Calculated properties

| Crystal | Space group | Theory | Remark | Mixing enthalpy with respect to R-3m KScSe2 and R-3m KScTe2 [meV/atom] |
|---|---|---|---|---|
| K3Sc3TeSe5 | #8 | r2SCAN+D3(BJ)-ATM | doubtful: it includes the strain energy of another functional's geometry | 11.44 |